Simulation summary

Formula  Space group  System  Functional  Defect formation energy [eV]
Er₃CoI₃  P2₁/m, #11  neutral I vacancy (V_I), I-rich limit  r²SCAN+rVV10  3.21
LaMnTi2O6  Pmn21  neutral O vacancy, O-rich  DFT (r2SCAN)  5.88
Cr2GeC  Cmcm  neutral Ge vacancy, Ge-rich  DFT (r2SCAN)  -0.81
magnetoplumbite-type CaAl₁₂O₁₉  -  neutral O vacancy (V_O), O-rich limit  DFT (r2SCAN)  6.83
NaBeN  I4₁/acd, #142  neutral N vacancy (V_N), N-rich limit  DFT (r2SCAN)  4.03
CsNbTeO₆  Imma, #74  neutral O vacancy (V_O), O-rich limit  DFT (PBEsol)  2.03
Na₃B₃Te₂O₁₂  Ia3̄d, #230  neutral O vacancy (V_O), O-rich limit  DFT (r2SCAN)  1.88
MgZn₂S₃  Cmc2₁, #36  neutral Mg vacancy (V_Mg), Mg-rich limit  DFT (r2SCAN)  6.16
Hf₃Pt₂CuInSn₂  P3m1, #156  neutral Cu vacancy (V_Cu), Cu-rich limit  DFT (r2SCAN)  2.21
CsTiCl3  C2/m  neutral Ti vacancy, Ti-rich  r²SCAN+U  1.39
CuHf₂N₃  R3̄m, #166  neutral N vacancy (V_N), N-rich limit  DFT (r2SCAN)  3.75
TiMn₂Co₄Sb₃  P3m1, #156  neutral Co vacancy (V_Co), Co-rich limit  DFT (r2SCAN)  0.11
MgBeS₂  Pna2₁, #33  neutral Mg vacancy (V_Mg), Mg-rich limit  DFT (r2SCAN)  6.22
PbSnTe₂  R3̄m, #166  neutral Sn vacancy (V_Sn), Sn-rich limit  r²SCAN+rVV10  0.70
SrIr₂As₂  P3₂21, #154  neutral Sr vacancy (V_Sr), Sr-rich limit  r²SCAN+rVV10  3.97
GaGeSe  R3̄m, #166  neutral Ga vacancy (V_Ga), Ga-rich limit  DFT (r2SCAN)  2.65
Na₂CdTe₂  Ibam, #72  neutral Cd vacancy (V_Cd), Cd-rich limit  r²SCAN+rVV10  2.01
ScTaC₂  R3̄m, #166  neutral C vacancy (V_C), C-rich limit  DFT (r2SCAN)  0.62
PrAg₃Se₃  P3̄1m, #162  neutral Ag vacancy (V_Ag), Ag-rich limit  r²SCAN+rVV10  0.68
Mo₅N₆  P6₃/mcm, #193  neutral N vacancy (V_N), N-rich limit  DFT (r2SCAN)  1.48
CsFeGe₂O₆  I4₁/a, #88  neutral O vacancy (V_O), O-rich limit  r²SCAN+U  3.34
Sc3SiSe2  C2/c  neutral Se vacancy, Se-rich  DFT (r2SCAN)  4.44
V₂SiS₄  Pnma, #62  neutral vanadium vacancy (Vac_V), V-rich limit  r²SCAN+rVV10  2.41
LuCuO₂  R3̄m, #166  neutral O vacancy (V_O), O-rich limit  DFT (r2SCAN)  5.57